We ran r²SCAN shifted to the HSE06 gap on NaErW2O8 (space group I-4) (remark: 4f levels left out) and found that its photon energy at which the direct absorption coefficient reaches 1 μm⁻¹ is 5.41 eV, its calculated E<sub>onset</sub> − E<sub>g</sub> is 0.06 eV, its photon energy at which the direct absorption coefficient reaches 10 μm⁻¹ is 5.81 eV, its linear absorption coefficient (direct transitions, 589 nm) is 0.00 per μm and its ideal solar cell efficiency η (thickness L = 0.5 μm, direct absorption) is 0.0 %.
We ran r²SCAN shifted to the HSE06 gap on Ba<sub>2</sub>WO<sub>3</sub>F<sub>4</sub> (space group Cc) and found that its photon energy at which the direct absorption coefficient reaches 1 μm⁻¹ is 5.32 eV, its calculated E<sub>onset</sub> − E<sub>g</sub> is 0.00 eV, its photon energy at which the direct absorption coefficient reaches 10 μm⁻¹ is 5.65 eV, its linear absorption coefficient (direct transitions, 589 nm) is 0.00 per μm and its ideal solar cell efficiency η (thickness L = 0.5 μm, direct absorption) is 0.0 %.
We ran r²SCAN shifted to the HSE06 gap on ordered LiSn<sub>0.5</sub>Si<sub>0.5</sub>S<sub>2</sub> (space group Cm) and found that its photon energy at which the direct absorption coefficient reaches 1 μm⁻¹ is 2.92 eV, its calculated E<sub>onset</sub> − E<sub>g</sub> is 0.08 eV, its photon energy at which the direct absorption coefficient reaches 10 μm⁻¹ is 3.06 eV, its linear absorption coefficient (direct transitions, 589 nm) is 0.00 per μm and its ideal solar cell efficiency η (thickness L = 0.5 μm, direct absorption) is 5.4 %.
When C<sub>9</sub>H<sub>6</sub>Br<sub>3</sub>N (space group P-1) is calculated with r²SCAN+rVV10 shifted to the HSE06 gap, the photon energy at which the direct absorption coefficient reaches 1 μm⁻¹ is 3.91 eV, the calculated E<sub>onset</sub> − E<sub>g</sub> is 0.10 eV, the photon energy at which the direct absorption coefficient reaches 10 μm⁻¹ is 3.98 eV, the linear absorption coefficient (direct transitions, 589 nm) is 0.00 per μm and the ideal solar cell efficiency η (thickness L = 0.5 μm, direct absorption) is 0.1 %.
We ran r²SCAN shifted to the HSE06 gap on the lithium lanthanum molybdenum oxide LiLaMo<sub>2</sub>O<sub>8</sub> (space group I-4) and found that its photon energy at which the direct absorption coefficient reaches 1 μm⁻¹ is 5.03 eV, its calculated E<sub>onset</sub> − E<sub>g</sub> is 0.05 eV, its photon energy at which the direct absorption coefficient reaches 10 μm⁻¹ is 5.30 eV, its linear absorption coefficient (direct transitions, 589 nm) is 0.00 per μm and its ideal solar cell efficiency η (thickness L = 0.5 μm, direct absorption) is 0.0 %.
We ran r²SCAN+rVV10 shifted to the HSE06 gap on Ag2BiCl5 (space group C2/c) and found that its photon energy at which the direct absorption coefficient reaches 1 μm⁻¹ is 3.35 eV, its calculated E<sub>onset</sub> − E<sub>g</sub> is 0.13 eV, its photon energy at which the direct absorption coefficient reaches 10 μm⁻¹ is 3.93 eV, its linear absorption coefficient (direct transitions, 589 nm) is 0.00 per μm and its ideal solar cell efficiency η (thickness L = 0.5 μm, direct absorption) is 1.9 %.
When Mg<sub>2</sub>SiO<sub>4</sub> (space group Fddd) is calculated with r²SCAN shifted to the HSE06 gap, the photon energy at which the direct absorption coefficient reaches 1 μm⁻¹ is 6.38 eV, the calculated E<sub>onset</sub> − E<sub>g</sub> is 0.39 eV, the photon energy at which the direct absorption coefficient reaches 10 μm⁻¹ is 7.31 eV, the linear absorption coefficient (direct transitions, 589 nm) is 0.00 per μm and the ideal solar cell efficiency η (thickness L = 0.5 μm, direct absorption) is 0.0 %.
We ran r²SCAN+U shifted to the HSE06 gap on the manganese scandium fluoride MnScF<sub>7</sub> (space group P2<sub>1</sub>) and found that its photon energy at which the direct absorption coefficient reaches 1 μm⁻¹ is 5.00 eV, its calculated E<sub>onset</sub> − E<sub>g</sub> is 0.28 eV, its photon energy at which the direct absorption coefficient reaches 10 μm⁻¹ is 5.69 eV, its linear absorption coefficient (direct transitions, 589 nm) is 0.00 per μm and its ideal solar cell efficiency η (thickness L = 0.5 μm, direct absorption) is 0.0 %.
When Bi<sub>2</sub>OSF<sub>2</sub> (space group Pmc2<sub>1</sub>) is calculated with r²SCAN shifted to the HSE06 gap + spin-orbit coupling, the photon energy at which the direct absorption coefficient reaches 1 μm⁻¹ is 2.95 eV, the calculated E<sub>onset</sub> − E<sub>g</sub> is 0.09 eV, the photon energy at which the direct absorption coefficient reaches 10 μm⁻¹ is 3.49 eV, the linear absorption coefficient (direct transitions, 589 nm) is 0.00 per μm and the ideal solar cell efficiency η (thickness L = 0.5 μm, direct absorption) is 5.0 %.
We ran r²SCAN shifted to the HSE06 gap on BaCaLaSbO6 (space group P-1) and found that its photon energy at which the direct absorption coefficient reaches 1 μm⁻¹ is 5.91 eV, its calculated E<sub>onset</sub> − E<sub>g</sub> is 0.52 eV, its photon energy at which the direct absorption coefficient reaches 10 μm⁻¹ is 6.22 eV, its linear absorption coefficient (direct transitions, 589 nm) is 0.00 per μm and its ideal solar cell efficiency η (thickness L = 0.5 μm, direct absorption) is 0.0 %.
When the cobalt technetium oxide CoTc<sub>2</sub>O<sub>8</sub> (space group P-3m1) is calculated with r²SCAN+U+rVV10 shifted to the HSE06 gap, the photon energy at which the direct absorption coefficient reaches 1 μm⁻¹ is 3.28 eV, the calculated E<sub>onset</sub> − E<sub>g</sub> is 0.09 eV, the photon energy at which the direct absorption coefficient reaches 10 μm⁻¹ is 3.50 eV, the linear absorption coefficient (direct transitions, 589 nm) is 0.00 per μm and the ideal solar cell efficiency η (thickness L = 0.5 μm, direct absorption) is 2.3 %.
When brannerite-type MgV<sub>2</sub>O<sub>6</sub> is calculated with r²SCAN shifted to the HSE06 gap, the photon energy at which the direct absorption coefficient reaches 1 μm⁻¹ is 4.17 eV, the calculated E<sub>onset</sub> − E<sub>g</sub> is 0.02 eV, the photon energy at which the direct absorption coefficient reaches 10 μm⁻¹ is 4.38 eV, the linear absorption coefficient (direct transitions, 589 nm) is 0.00 per μm and the ideal solar cell efficiency η (thickness L = 0.5 μm, direct absorption) is 0.0 %.